| crystal | system | method | remark | result |
|---|---|---|---|---|
| free monolayer of h-BN | one impact of a neutral 5 eV F atom, incident along the normal, on a line that passes 0.71 Å from B at the top and 0.73 Å from N at the top, slab at 0 K | RPBE on r2SCAN geometries | not checked against measurements; one trajectory, not a mean | lasting ΔE: relaxed slab with F and whatever it lost, at rest, minus pristine slab and free F -1.55 eV |
| bare Si0.5Ge0.5(100), with buckled dimers (p(2×2)) | one impact of a neutral 50 eV Ar atom, incident at 55° from the normal, on a line that passes 1.65 Å from Ge at the top and 1.99 Å from Ge 1.5 Å below the top, slab at 0 K | RPBE on r2SCAN geometries | not checked against measurements; not converged with the k-mesh; one trajectory, not a mean | net energy change of the relaxed slab plus any departed species at rest, relative to the pristine slab and the free projectile 2.59 eV |
| hydroxylated monoclinic HfO2(-111), with 2.3 terminal OH, 2.3 bridging OH and 2.3 H2O per nm² | one impact of a neutral 50 eV Ar atom, impinging normally, impact parameters 1.16 Å (H, 0.2 Å above the top) and 1.18 Å (O, 0.3 Å below the top), slab 0 K | r2SCAN+rVV10 on r2SCAN geometries | not checked against measurements; a longer run might end differently; one trajectory, not a mean | net energy change of the relaxed slab plus any departed species at rest, relative to the pristine slab and the free projectile 1.11 eV |
| rearranged form of bare β-Si3N4(0001) | one impact of a neutral 5 eV Cl atom, incident along the normal, on a line that passes 1.78 Å from N 0.8 Å below the top and 0.46 Å from Si 1.9 Å below the top, slab at 0 K | RPBE on r2SCAN geometries | not checked against measurements; one trajectory, not a mean | lasting ΔE: relaxed slab with Cl and whatever it lost, at rest, minus pristine slab and free Cl -2.81 eV |
| clean amorphous Al2O3 surface | one impact of a neutral 25 eV Ar atom, perpendicular impact, aimed 0.83 Å laterally from an O atom lying 1.5 Å beneath the top and 1.21 Å from an Al atom 1.9 Å beneath the top, 0 K slab | r2SCAN meta-GGA | not checked against measurements; one trajectory, not a mean; a learned potential made the glass | net energy change of the relaxed slab plus any departed species at rest, relative to the pristine slab and the free projectile 1.38 eV |
| Si(100)-(2×1), with one Cl on each dimer atom | one impact of a neutral 25 eV Xe atom, incident along the normal, aimed at a point 0.1 Å from the highest Si atom, on a line that passes 0.75 Å from Cl 1.9 Å above the top and 0.10 Å from Si at the top, slab at 0 K | RPBE on r2SCAN geometries | not checked against measurements; one trajectory, not a mean | net energy change of the relaxed slab plus any departed species at rest, relative to the pristine slab and the free projectile 5.02 eV |
| clean W(100) | one impact of a neutral 25 eV He atom, normal incidence, aim line 1.86 Å off one topmost W and 1.99 Å off a second topmost W, 0 K | r2SCAN+rVV10 on r2SCAN geometries | not checked against measurements; one trajectory, not a mean | lasting ΔE: relaxed slab with He and whatever it lost, at rest, minus pristine slab and free He 6.14 eV |